Simulation summary

We ran r2SCAN + transition-state theory with r2SCAN vibrations on rhodium silicide in Pnma, #62 (at stoichiometry) (remark: this method missed its lab check on diffusion in compounds; a lower path may exist) and found that its Arrhenius activation energy of the a-axis net-transport diffusion coefficient (not the tracer one) of Rh at 300 °C is 4.83 eV, its lg D of Rh parallel to a at 100 °C, mass-transport diffusivity rather than tracer diffusivity, D in cm² s⁻¹ is -64.9, its lg D of Rh parallel to a at 300 °C, mass-transport diffusivity rather than tracer diffusivity, D in cm² s⁻¹ is -42.2, its lg D of Rh parallel to a at 400 °C, mass-transport diffusivity rather than tracer diffusivity, D in cm² s⁻¹ is -35.9, its D_0 of Rh along the a axis for net transport (not tracer diffusion) is 2 cm²/s and its a-axis diffusion activation volume of Rh for net transport, not tracer diffusion is 0.98 atomic volumes.
We ran RPBE + transition-state theory with r2SCAN vibrations on Rh2Si in Pnma (0.2 at.% excess Si) (remark: the same calculation in r2SCAN missed its lab check on diffusion in compounds; a lower path may exist) and found that its Arrhenius activation energy of the c-axis mass-transport diffusion coefficient of Rh (not the tracer coefficient) at 300 °C is 1.25 eV, its log10 of the mass-transport (non-tracer) diffusion coefficient of Rh along the c axis in cm²/s at 100 °C is -22.4, its log10 of the mass-transport (non-tracer) diffusion coefficient of Rh along the c axis in cm²/s at 300 °C is -16.4 and its log10 of the mass-transport (non-tracer) diffusion coefficient of Rh along the c axis in cm²/s at 400 °C is -14.8.